First-principles data

We ran DFT-PBEsol on tetragonal Al₂PSb (I4̄2d, No. 122) (uniaxial [100] strain of -0.8%) and found that its volume is 24 Å³/atom.
When tetragonal Pd₄Fe₃Si (I4/mmm, No. 139) is calculated with DFT-HSE06 (remark: not the ground state), the volume is 14 Å³/atom.